SiO2 on Si(110), Si dangling bond (backed by three Si, a centre of the Pb family) near the interface, 0.9 Å into the Si from interface 1, total charge 0, reaction: Si• + H2O → Si-OH + H
functional: HSE06
remark: one path at one site in one model; the bonds that change differ from those named; the released atom ends up bonded, not free; not checked against measurements
reverse barrier: 0.96 eV

splitting of SiF3–CH3 (a cluster mimicking low-k organosilica) at the Si–C bond by NH2O⁻ under aqueous conditions, 3 further explicit waters, etchant at 1 mol/L, associative path
functional: DLPNO-CCSD(T)/CBS//B3LYP-D4 plus ωB97M-V/SMD solvation
remark: this method missed its lab check
Gibbs energy of the reactant complex relative to the separated reactants (25 °C): 32.0 kJ/mol
Gibbs energy of the first transition state relative to the separated reactants (Si-O forms and H transfer, 25 °C): 36.3 kJ/mol
Gibbs energy of the first intermediate relative to the separated reactants (adduct, 25 °C): -54.5 kJ/mol
Gibbs energy of the second transition state relative to the separated reactants (Si-O forms and H transfer, 25 °C): 82.0 kJ/mol
Gibbs energy of the second intermediate relative to the separated reactants (adduct, 25 °C): -12.4 kJ/mol
Gibbs energy of the third transition state relative to the separated reactants (Si-C breaks and H transfer, 25 °C): 64.9 kJ/mol

isolated TiO2(112) slab of 6 cation layers cleaved from bulk anatase (I41/amd), with 2 H2O taken up on each face per 29 Å² cell
functional: HSE06 on r²SCAN+rVV10 geometries
remark: the same calculation in r2SCAN+rVV10 missed its lab check
surface energy (mean of both faces, relative to the crystal and free H2O at 0 K): -0.21 J/m2
energy change from the bare film (per H2O taken up, negative if favorable): -0.985 eV

HN(CH3)2 on Si-terminated tetragonal WSi2(112)
functional: rev-vdW-DF2
remark: this method missed its lab check
adsorption energy (negative if bound): -1.44 eV
formation energy (against CH4(g), NH3(g) and H2(g)): 0.45 eV

amorphous In-Ga-Zn oxide (In:Ga:Zn = 1:3:6), Zn atom (bonded to 5 O; 3.71 Å from the defect) at an O vacancy holding one H (charge -1; as H on metal; the missing O was bonded to 1 Ga and 2 Zn; nearest metals Ga at 1.5 Å, Zn at 1.7 Å, Zn at 1.8 Å, Zn at 2.7 Å and Ga at 3.3 Å)
functional: LAK on r²SCAN geometries
remark: such values missed their lab check; a learned potential made the glass; metals trap two of the electrons, and in HSE06 such forms are almost never as stable as charge +1
quadrupole coupling C_Q of ⁶⁷Zn: -6.3 MHz

one N atom replacing one O atom in amorphous In-Ga-Zn oxide (In:Ga:Zn atomic ratio 4:1:1), at an O site originally bonded to In at 2.14 Å, In at 2.18 Å, In at 2.24 Å, In at 2.40 Å
functional: HISS
remark: a learned potential made the glass; not checked against measurements, and a related check on crystals missed; a single hole may be bound too weakly; one site in one model
effective correlation energy U: 0.21 eV

Ir (iridium) in Fm-3m, freestanding 0.68-nm-thick (110)-oriented thin film, 5 atomic layers, with 9.5 H atoms/nm² adsorbed in an ordered layer on the top face
functional: PBEsol on rescaled r²SCAN geometries
remark: this method missed its lab check on elements' work functions
work function (mean of the top and bottom faces): 5.32 eV

B33 HfNi in Cmcm, r2SCAN structure, axes a < c < b
functional: r2SCAN
ballistic conductance per area (across the (001) plane): 0.435 ×10¹⁵ S/m²
ballistic conductance per area (across the (100) plane): 0.579 ×10¹⁵ S/m²
ballistic conductance per area (across the (010) plane): 0.516 ×10¹⁵ S/m²
ballistic conductance per area (across the (110) plane): 0.576 ×10¹⁵ S/m²
ballistic conductance per area (across the (101) plane): 0.569 ×10¹⁵ S/m²
ballistic conductance per area (across the (011) plane): 0.455 ×10¹⁵ S/m²

gas-phase dissociation MoCpCl(CO)3 → MoCp(CO)3 + Cl
functional: r²SCAN-D4//ωB97X-D3(BJ)
remark: not checked against measurements
bond dissociation energy at 0 K: 3.09 eV

hafnon (hafnium orthosilicate), N-for-O substitution, charge +2, spin 1/2, about C1 symmetry, nucleus: O with 1 Si at 1.60 Å and 2 Hf at 2.14 to 2.33 Å, 2.48 Å from the atom with the most spin
functional: HSE06
remark: a lower, rearranged state exists
net p spin on the atom (in its PAW sphere): 0.044 electrons

GaP in F-43m, in tension along [100], other stresses relaxed
functional: r2SCAN
volume change (at 1% tensile strain): 0.4 %
volume change (at 2.5% tensile strain): 1.0 %
volume change (at 5% tensile strain): 2.2 %
volume change (at 7.5% tensile strain): 3.4 %
volume change (at 10% tensile strain): 4.8 %
volume change (at 12.5% tensile strain): 6.2 %

S–Tl pair (neutral atoms, isolated), lowest electronic state found, spin-unrestricted
functional: scalar-relativistic r²SCAN
net number of unpaired spins (0.3 Å apart): 3
net number of unpaired spins (0.35 Å apart): 3
net number of unpaired spins (0.4 Å apart): 3
net number of unpaired spins (0.45 Å apart): 1
net number of unpaired spins (0.5 Å apart): 1
net number of unpaired spins (0.6 Å apart): 1

CH3NC(CH3)NC* fragmentation step giving CH3CNCH3* + CN* on an Cu(111) slab
functional: harmonic transition-state theory on r²SCAN+rVV10//rev-vdW-DF2
remark: the same calculation in rev-vdW-DF2 missed its lab check on barriers
log10 of the forward rate constant in s⁻¹ (200 °C): -0.3
log10 of the forward rate constant in s⁻¹ (300 °C): 2.1
log10 of the forward rate constant in s⁻¹ (400 °C): 3.8
log10 of the backward rate constant in s⁻¹ (300 °C, per site at unit coverages): 0.6

gas-phase reaction InH2 → InH + H
functional: PBE0-D3(BJ)
In-H distance to the leaving ligand in the reactant: 1.758 Å
total Wiberg-Mayer bond order to the leaving ligand: 0.94
relaxed force constant of the bond that breaks: 160 N/m
Bader charge on the leaving ligand in the reactant: -0.36 e
electronic dissociation energy to unrelaxed fragments: 157 kJ/mol

the reaction AlHI2* → AlI2* + H* on Al/Sc-terminated Al3Sc(111)
functional: optB88-vdW//rev-vdW-DF2
remark: the same calculation in rev-vdW-DF2 missed its lab check
activation barrier from the adsorbed reactant: 0.32 eV
energy of the transition state relative to the gas-phase reactant: -1.91 eV

ScRh3C in Pm-3m, r2SCAN structure
functional: r²SCAN + Boltzmann transport with a constant mean free path
remark: this method missed its lab check; its Fermi surface is small, so slight doping could change this greatly; the bands' parts of the mean Hall coefficient nearly cancel, so unequal scattering could change even its sign
ordinary weak-field Hall coefficient at 295 K (negative if electron-like): 6.73 ×10⁻¹⁰ m³/C

amorphous InGaZnO4 with 6.9 OH per nm², C atom (bonded to H and 2 C; one of 3 alike) of intact adsorbed pyridine, coverage 0.86 per nm²
functional: HSE06 ΔSCF on r²SCAN+rVV10 geometries
remark: its lab check passed, but had no case like this; one small patch, and a learned potential made the glass; the surface is metastable, as it has a lower form; a bond of the surface opens
core-level C 1s binding energy (from the vacuum level of the adsorbate-free surface, calibrated to one measured line): 290.35 eV

amorphous ternary oxide containing indium and zinc in a mole ratio of 1 to 3, O atom (bonded to 3 In and 1 Zn at 2.06 to 2.25 Å), defect-free, quenched sample 4
functional: HSE06 on r²SCAN geometries
remark: such values missed their lab check; a learned potential made the glass
quadrupole coupling C_Q of ¹⁷O: 3.61 MHz

α-cristobalite SiO2(101) with 4.9 single silanols per nm², reaction O-H* + Zr(NEtMe)4 → O-Zr(NEtMe)3* + HNEtMe (first ligand exchange), 1.63 nm² cell
functional: r²SCAN+rVV10
remark: not checked against measurements; other bonds change too
reaction energy (from the separated reactants to the separated products): -2.84 eV
reaction energy (from the separated reactants to the adsorbed products, before desorption): -3.15 eV
desorption energy of the gaseous product: 0.31 eV

surface dissociation step CH3N(C)CH3* + * → CH3N(C)CH2* + H* on Al/Co-terminated CoAl(110)
functional: r²SCAN+rVV10//rev-vdW-DF2
remark: the same calculation in rev-vdW-DF2 missed its lab check; the slab's lower magnetic state isn't used
activation barrier from the adsorbed reactant: 1.38 eV

monoclinic (P21/c) Hf0.5Zr0.5O2 with La on 3.12% and Y on 3.12% of cation sites and compensating vacancies on 1.56% of O sites, stress-free, one quasi-random Hf15Zr15LaYO63 cell
functional: PBEsol
mean static permittivity (at fixed strain): 19.8
lowest principal static permittivity (at fixed strain): 16.6
middle principal static permittivity (at fixed strain): 20.8
highest principal static permittivity (at fixed strain): 22.0

a-SiBCN containing 8 at.% H (Si28B24N54C8H10 cell), one CH4 molecule, at one cell's bottleneck, in a ring of 7 Si, 2 B and 9 N atoms, centred 1.58 Å from the nearest atom of the undisturbed glass, closest contact H to H 1.57 Å, at the transition state
functional: r²SCAN+rVV10
remark: the glass is a bond-switching model; for the intact gas, which may also react with the glass
Bader charge of the molecule: -0.01 e
longest bond length in the molecule: 1.093 Å
largest displacement of an atom of the glass: 0.60 Å
strain energy of the glass: 0.28 eV

(43-71) TB in WC-type TaN
functional: PBEsol
remark: not checked against measurements; a lower structure may exist
grain boundary energy: 2.900 J/m²

O–Ag pair (neutral atoms, isolated), lowest electronic state found, spin-unrestricted
functional: scalar-relativistic r²SCAN
expectation value of S² (0.2 Å apart): 0.76
expectation value of S² (0.25 Å apart): 0.76
expectation value of S² (0.3 Å apart): 0.75
expectation value of S² (0.35 Å apart): 0.75
expectation value of S² (0.4 Å apart): 0.75
expectation value of S² (0.45 Å apart): 0.76